Computed values

[transition-state theory on HSE06-D3(BJ)//r2SCAN+rVV10] amorphous HfO2 with 6.7 OH/nm², reaction O-H* + Mo(NMe2)4 → O-Mo(NMe2)3* + HNMe2 (Mo(NMe2)4 = tetrakis(dimethylamido)molybdenum), surface cell area 1.19 nm², p = 10 Pa (remark: r2SCAN+rVV10 missed its lab check on sticking probabilities; a spin crossing wasn't calculated; a structure isn't fully relaxed; its electronic state is in doubt; one patch of a glass that a learned potential made; the path was followed in a higher electronic state): log10 of the net rate per site in s⁻¹ at 150 °C, ignoring competing reactions = 4.2, log10 of the net rate per site in s⁻¹ at 250 °C, ignoring competing reactions = 4.1, log10 of the net rate per site in s⁻¹ at 350 °C, ignoring competing reactions = 3.1, log10 of the net rate per site in s⁻¹ at 450 °C, ignoring competing reactions = 1.9
[r2SCAN+rVV10] bare TiN(100), reaction [C6H5O3P]H* + MoCl5 → [C6H5O3P]MoCl4* + HCl at a full inhibitor layer of phenylphosphonic acid (bound by PhPO3H2 → PC6H6O3* + ½ H2; 4.5 per nm²), 1.78 nm² cell (remark: not checked against measurements; from a constrained structure, not a true saddle): saddle-point energy relative to the isolated reactants = 1.46 eV
[optB88-vdW//r2SCAN+rVV10] pristine W(110), reaction MoF6 → MoF5* + F* at a full inhibitor layer of butanethiol (bound by BuSH → C4H9S* + ½ H2; 6.1 per nm²), A = 1.48 nm² per cell (remark: not checked against measurements; from a constrained structure, not a true saddle; other bonds change too; the inhibitors move aside, over an unknown barrier; the top may be a constrained point on the way into the layer): saddle-point energy relative to the isolated reactants = 0.59 eV, shift of the transition-state energy by the inhibitor, inhibited less uninhibited surface, each at its best site = 3.30 eV
[transition-state theory on optB88-vdW//r2SCAN+rVV10] bare Ru(0001), reaction [C6H6N]* + Hf(MeCp)2Me2 → Me* + [C6H6N]Hf(MeCp)2Me* (Hf(MeCp)2Me2 = dimethylbis(methylcyclopentadienyl)hafnium) at a full inhibitor layer of aniline (bound by aniline → C6H6N* + ½ H2; 1.9 per nm²), 1.57 nm² cell, gas at 10 Pa (remark: not checked against measurements; an unconfirmed saddle; with estimated vibrations): lg(k/s⁻¹) for the reaction starting from the adsorbed state, 250 °C = 9.4
[optB88-vdW//r2SCAN+rVV10] pristine Cu(111), reaction Mo(PhEt)2 → MoC8H10* + C8H10* (Mo(PhEt)2 = bis(ethylbenzene)molybdenum), A = 1.48 nm² per cell (remark: r2SCAN+rVV10 missed its lab check on barriers; crowded by its periodic images; the adsorbed molecule is an ion; the path was followed in a higher electronic state; the saddle may be that of another motion): activation energy from the adsorbed state = 1.58 eV
[transition-state theory on optB88-vdW//r2SCAN+rVV10] amorphous SiO2 with 4.1 OH/nm², reaction Ru(PhEt)(Et-chd) → Ru(PhEt)* + Et-chd (Ru(PhEt)(Et-chd) = (1-ethyl-1,4-cyclohexadiene)(ethylbenzene)ruthenium) at a full inhibitor layer of (dimethylamino)trimethylsilane (bound by SiMe3(NMe2) + H* → SiC3H9* + C2H7N; 2.8 per nm²), surface cell area 1.45 nm², p = 10 Pa (remark: not checked against measurements; a higher saddle may lie on the way; from a constrained structure, not a true saddle; one patch of a glass that a learned potential made; the constraint may raise the top; the slab has a lower form; the true top may be higher; with estimated vibrations): log10 of the reaction probability at 250 °C = -35.5